formula, symmetry, case, method, remark, result
Ni3PtSi4, Pm, "neutral C_i, 32-atom cell", GGA-PBEsol, -, electronic density of states near the Fermi level (within about 0.4 eV) 0.309 states/eV per atom
MgB2Si2, P21/c, -, GGA-PBE, -, electronic density of states near the Fermi level (within about 0.4 eV) 0.245 states/eV per atom
Nb3Te4, P6_3/m, -, r²SCAN, -, electronic density of states near the Fermi level (within about 0.4 eV) 0.373 states/eV per atom
Co3Ni3Sb2, P4mm, "Cu_Ni (next to 4 Co, 4 Ni and 4 Sb), 16.7% Cu", GGA-PBEsol, -, electronic density of states near the Fermi level (within about 0.4 eV) 0.853 states/eV per atom; total spin magnetic moment of the cell 2.127 μB; maximum site-projected spin moment 0.642 μB
Au4CuAgSn6, P3m1, -, r²SCAN, -, electronic density of states near the Fermi level (within about 0.4 eV) 0.330 states/eV per atom; mixing energy relative to Au2CuSn3 and Au2AgSn3 in the P-6m2 structure -0.183 meV per atom
RhIrO4, Cmmm, "neutral N_i, 24-atom cell", GGA-PBE, -, electronic density of states near the Fermi level (within about 0.4 eV) 0.466 states/eV per atom
ScCu2N2Cl, P-6m2, "Sr_Sc, 1 in 4", r²SCAN, -, electronic density of states near the Fermi level (within about 0.4 eV) 0.775 states/eV per atom
hexagonal Laves phase ZrAl2, -, -, GGA-PBEsol, -, electronic density of states near the Fermi level (within about 0.4 eV) 0.380 states/eV per atom
HfSnS2Se2, -, 2D slab, r2SCAN+SOC, -, electronic density of states near the Fermi level (within about 0.4 eV) 0.120 states/eV per atom
Hf2W2C3, R-3m, -, r²SCAN, -, electronic density of states near the Fermi level (within about 0.4 eV) 0.438 states/eV per atom
ordered PbGe0.5Si2.5, Cmm2, "Al_Pb, 25% Al", r²SCAN, -, electronic density of states near the Fermi level (within about 0.4 eV) 0.185 states/eV per atom
NbW3S8, Pmm2, -, DFT-LDA, -, electronic density of states near the Fermi level (within about 0.4 eV) 0.227 states/eV per atom
ordered Ta0.5Nb0.5C, R-3m, "neutral H_i, 28-atom cell", PW91, -, electronic density of states near the Fermi level (within about 0.4 eV) 0.311 states/eV per atom
MoVS2Te2, P3m1, "neutral V vacancy, 24-atom cell", PBE+D3(BJ), -, electronic density of states near the Fermi level (within about 0.4 eV) 0.343 states/eV per atom; spin polarisation near the Fermi level 1.57 %; total spin magnetic moment of the cell 0.439 μB; maximum site-projected spin moment 0.125 μB
NdLaTe6, -, 2D slab, GGA-PBEsol, -, electronic density of states near the Fermi level (within about 0.4 eV) 0.939 states/eV per atom; spin polarisation near the Fermi level 61.71 %; maximum site-projected spin moment 3.147 μB
HfNiSi2, Pmn21, -, rVV10, -, electronic density of states near the Fermi level (within about 0.4 eV) 0.308 states/eV per atom
rock-salt InN, Fm-3m, -, WC, doubtful, electronic density of states near the Fermi level (within about 0.4 eV) 0.034 states/eV per atom
Ti5C2N3, C2/m, "O substituting for C, 1 in 6", WC, -, electronic density of states near the Fermi level (within about 0.4 eV) 0.345 states/eV per atom
antiperovskite Sc3InN, Pm-3m, "Pb_In, 25% Pb", optB88-vdW, -, electronic density of states near the Fermi level (within about 0.4 eV) 0.513 states/eV per atom
A15 Cr3Si, -, "Ga_Si, 25% Ga", revPBE, -, electronic density of states near the Fermi level (within about 0.4 eV) 0.724 states/eV per atom
ordered Ti0.5Zr0.5Si2, Pm, -, GGA-PBE, -, electronic density of states near the Fermi level (within about 0.4 eV) 0.270 states/eV per atom
Ti3MoSi4, Pmmm, "neutral Mo_Ti (site 3 of 3), under -1.5% of biaxial strain in the (010) plane (on the ordered crystal's own axes), 32-atom cell", optB86b-vdW, -, electronic density of states near the Fermi level (within about 0.4 eV) 0.631 states/eV per atom
FeB-type HfSi, Pnma, -, r²SCAN, -, electronic density of states near the Fermi level (within about 0.4 eV) 0.255 states/eV per atom
ZrTaNb2N4, P3m1, -, GGA-PBEsol, -, electronic density of states near the Fermi level (within about 0.4 eV) 0.255 states/eV per atom
LiBC5, Amm2, "neutral C vacancy (site 3 of 3), 28-atom cell", GGA-PBEsol, -, electronic density of states near the Fermi level (within about 0.4 eV) 0.113 states/eV per atom
Ti, Fm-3m, "neutral Vac_Ti, 27-atom cell", revPBE, -, electronic density of states near the Fermi level (within about 0.4 eV) 1.634 states/eV per atom
TiS2, P-3m1, -, DFT-LDA, -, electronic density of states near the Fermi level (within about 0.4 eV) 0.232 states/eV per atom
rhombohedral Cr2Se3, -, "Sn_Cr (site 1 of 3), 25% Sn", GGA-PBE, -, electronic density of states near the Fermi level (within about 0.4 eV) 0.290 states/eV per atom; spin polarisation near the Fermi level 42.36 %; total spin magnetic moment of the cell 8.695 μB; maximum site-projected spin moment 2.994 μB
α-Sn, -, -, GGA-PBEsol, -, electronic density of states near the Fermi level (within about 0.4 eV) 0.090 states/eV per atom
Sn2Si5, R3m, -, rVV10, -, electronic density of states near the Fermi level (within about 0.4 eV) 0.064 states/eV per atom
TaWS4, P-6m2, -, DFT-LDA, -, electronic density of states near the Fermi level (within about 0.4 eV) 0.337 states/eV per atom
Ni3Al4, P-1, "neutral Vac_Al (site 1 of 2), 35-atom cell", r²SCAN, -, electronic density of states near the Fermi level (within about 0.4 eV) 0.496 states/eV per atom